First-principles data

Within r2SCAN+rVV10, KNaS [Pnma] is found to have a magnetization M of 0.00 μ_B/atom.

Within r2SCAN+rVV10, NaTl [Cmcm] is found to have a magnetization M of 0.00 μ_B/atom.

tetragonal Mn₂MgO₄ was studied in r2SCAN, where its magnetization M equals 0.00 μ_B/atom. When Mn2MgO4 (phase not stated) is measured, the saturation moment per atom is 0.029 μB (4.2 K, approximate).

tetragonal ScDySb [P4/nmm, no. 129] was studied in r2SCAN (remark: 4f moments left out; the magnetic order is undecided), where its magnetization M equals 0.11 μ_B/atom.

Within r2SCAN, baddeleyite-type NbON [P21/c] is found to have a magnetization M of 0.00 μ_B/atom.

Within r2SCAN+rVV10, tetragonal Sn₂ZnSb₃ [P4̄m2, no. 115] is found to have a magnetization M of 0.00 μ_B/atom.

orthorhombic Ga₂Pr₂Ge [Cmcm, no. 63] was studied in r2SCAN (remark: 4f moments left out; the magnetic order is undecided), where its magnetization M equals 0.00 μ_B/atom.

monoclinic V₂Al₂O₇ [C2/c, no. 15] was studied in r2SCAN+U (remark: the magnetic order is undecided), where its magnetization M equals 0.18 μ_B/atom.

orthorhombic Mn₂Ge [Fmmm, no. 69] was studied in r2SCAN, where its magnetization M equals 0.00 μ_B/atom.

Within PBEsol, MnP-type WP is found to have a magnetization M of 0.00 μ_B/atom.

monoclinic HgCu₂SiTe₂Se₂ [C2, no. 5] was studied in r2SCAN, where its magnetization M equals 0.00 μ_B/atom.

Within r2SCAN+rVV10, BiIn4Se3 [I4/mmm] is found to have a magnetization M of 0.00 μ_B/atom.

Within r2SCAN+U+rVV10, PbCuAsO4 [P2/c] is found to have a magnetization M of 0.00 μ_B/atom.

Within r2SCAN+rVV10, trigonal InBi₄Se₇ [P3̄m1, no. 164] is found to have a magnetization M of 0.00 μ_B/atom.

Within r2SCAN+rVV10, orthorhombic Ga₄PdRu₃ [Pmmm, no. 47] is found to have a magnetization M of 0.00 μ_B/atom.

rhombohedral InSiTe₃ [R3̄, no. 148] was studied in r2SCAN+rVV10, where its magnetization M equals 0.00 μ_B/atom.